Compound & Symmetry & Functional & Remark & Result \\
\hline
AlIrCoV & F-43m & r²SCAN & - & Pugh's ductility index (B/G) 2.17; speed of longitudinal sound waves 5.89 km s⁻¹; speed of sound (transverse waves) 3.14 km s⁻¹; Debye velocity 3.51 km s⁻¹; T_Debye 445 K; κ_min 1.2 W/(m·K) \\
GaIn₂Ni₉ & P4/mmm & r²SCAN & metallic, and in good metals electrons carry most of the heat & Pugh's ductility index (B/G) 2.29; speed of longitudinal sound waves 5.51 km s⁻¹; speed of sound (transverse waves) 2.89 km s⁻¹; Debye velocity 3.24 km s⁻¹; T_Debye 419 K; κ_min 1.2 W/(m·K) \\
Ag₅LiBr₈ & I-4 & r²SCAN+rVV10 & - & optical absorption per unit volume of a small spherical particle in water between 400 and 700 nm 4.4 μm²/μm³; optical absorption per unit volume of a small spherical particle in water between 700 and 1350 nm 22 μm²/μm³ \\
BSe₂ & P2₁/c & r²SCAN+rVV10 & - & C11 25.9 GPa; C12 10.4 GPa; C13 6.6 GPa; C22 91.6 GPa; C23 2.8 GPa; C33 19.4 GPa \\